Simulation summary

Crystal & Space group & Theory & Result \\
\hline
Tl3Mn2Br8 & C2/m & r²SCAN+U+rVV10 & states at the Fermi level 0.35 per eV per atom \\
Ba₄CaCu₂Fe₄F₂₈ & C2, monoclinic & r²SCAN+U & hole mass (along a) 34 m_e \\